Simulation summary

1. rhombohedral LaAlO3 (space group R-3c), Bi on Al's site, in its lowest form at each charge: HSE (remark: rough, as the host's stress is far from linear; not checked against measurements) d(ET − EV)/dp, +2/0 level 36 meV/GPa, rate of change with pressure of EC − ET for the (+2/0) level -45 meV/GPa
2. amorphous In-Ga-Zn-O (In:Ga:Zn = 5:1:6), O atom (neighbours Ga at 1.85 Å (which has 4 O), Zn at 2.10 Å (4 O), Zn at 2.11 Å (4 O), In at 2.48 Å (6 O); 1.64 Å from the defect) at an O vacancy (charge +2; the missing O was bonded to 1 In, 1 Ga and 2 Zn; nearest metals Zn at 1.9 Å, Zn at 2.2 Å, Ga at 2.4 Å, In at 2.6 Å and Zn at 3.1 Å), 1 eV broadening, energies calibrated against the measured ZnO peak: r2SCAN with a full core hole (remark: not checked against measurements; a learned potential made the glass) cross section at the 1st of 3 maxima in the O K-edge NEXAFS spectrum 1.08 Mb, peak absorption cross section at the oxygen K edge (2nd peak out of 3) 0.88 Mb, oxygen K-edge X-ray absorption cross section at peak 3 of 3 0.68 Mb
3. aqueous conversion of [Co(C6H6NO6)(H2O)2]⁻ (octahedral, quartet, ligand bound by 1 amine N and 3 carboxyl O) to [Co(C6H6NO6)(H2O)3]⁻ (capped octahedral, quartet, ligand bound by 1 amine N and 3 carboxyl O), balanced by liquid water; ligand, in any protonation state: nitrilotriacetate: ωB97M-V/SMD//B3LYP-D4 with 12 explicit outer waters and a learned potential's vibrations (remark: not checked against measurements; unsure by about 10 kJ/mol) standard-state Gibbs free energy change (25 °C) 15.0 kJ mol⁻¹
4. reaction Ru(Me-amd)2(CO)2* → Ru(CH3NC(CH3)NCH2)(Me-amd)(CO)2* + H* on Ru(0001) precovered with 23.9 B per nm², 1.59 nm² cell, Me-amd: N,N'-dimethylacetamidinate: rev-vdW-DF2 (remark: this method missed its lab check on clean surfaces' barriers; the surface itself rearranges; the saddle has no imaginary mode on a rigid slab; the search may have missed a lower arrangement of the layer) forward barrier Ea,fwd, referenced to the adsorbed reactant 0.81 eV
5. gaseous FeCp(OH), name: (cyclopentadienyl)(hydroxo)iron: G0W0@ωB97X-D3(BJ)//ωB97X-D3(BJ) (remark: not checked against measurements) electron binding energy of occupied level 1, numbered downward from the highest with degenerate levels taken together 8.1 eV, electron binding energy of occupied level 2, numbered downward from the highest with degenerate levels taken together 8.2 eV, electron binding energy of occupied level 3, numbered downward from the highest with degenerate levels taken together 8.4 eV, electron binding energy of occupied level 4, numbered downward from the highest with degenerate levels taken together 9.2 eV, electron binding energy of occupied level 5, numbered downward from the highest with degenerate levels taken together 10.4 eV, electron binding energy of occupied level 6, numbered downward from the highest with degenerate levels taken together 10.6 eV
6. polar orthorhombic (Pca21) Hf0.5Zr0.5O2 with Ti on 12.5% of the cation sites, in-plane lattice fixed to the polar phase's (001) plane at 0% biaxial strain, most stable orientation of this phase, one Hf14Zr14Ti4O64 special quasirandom structure: r²SCAN (remark: not checked against measurements) computed band-gap energy (counting any defect levels) 3.4 eV
7. gallium zinc oxide (amorphous, 1 Ga per 1 Zn), O atom (bonded to 2 Ga and 1 Zn; 3.32 Å from the defect) at an O vacancy (charge +2; the missing O was bonded to 2 Ga and 1 Zn; nearest metals Zn at 2.5 Å, Ga at 2.9 Å, Ga at 2.9 Å, Zn at 2.9 Å and Ga at 3.1 Å): r²SCAN (remark: such values missed their lab check; a learned potential made the glass; includes a lasting rearrangement of the glass) ¹⁷O quadrupole coupling constant (C_Q) 4.43 MHz, quadrupolar asymmetry parameter ηQ 0.63
8. Si(100)-(2×1) surface made up of H–Si–Si–NH2 dimers with all NH2 groups on one side of the row, band of the Hf-N stretch of NH bonded to Hf and Si (one mode per cell) at the reacting site after the step N-H* + Hf(NEtMe)4 → N-Hf(NEtMe)3* + HNEtMe, lateral cell size 1.2 nm²: r2SCAN+rVV10 (remark: the product may have lower forms) harmonic frequency 467 1/cm, harmonic wavenumber with deuterium substituted for hydrogen 438 1/cm